Computed values

[DFT (r2SCAN)] orthorhombic Os3TaO8 (Immm): ΔEf = -1.53 eV per atom